Simulation summary

When TiFeCo₄Ge₂ (titanium iron cobalt germanide) in R-3m is calculated with r²SCAN, the enthalpy of formation is -0.34 eV atom⁻¹. We ran r²SCAN+rVV10 on BaPbBr₄ (barium lead bromide) in Pmn2₁ and found that its enthalpy of formation is -1.80 eV atom⁻¹.